DFT results

Compound	Symmetry	Theory	Result
YMgGa3	Cmcm	linear response in r2SCAN	λ<sub>ep</sub> 0.51
Mg2Si	Fm-3m	DD-RSH-CAM	computed excess of the smallest direct bandgap over the fundamental bandgap at the DD-RSH-CAM level 1.87 eV
Pr<sub>2</sub>BiO<sub>2</sub> (praseodymium bismuth oxide)	I4/mmm, #139	DFT-r2SCAN	average volume per atom 23 Å³ per atom
Au3HfTe4	P-43m	DFT-r2SCAN	average volume per atom 30 Å³ per atom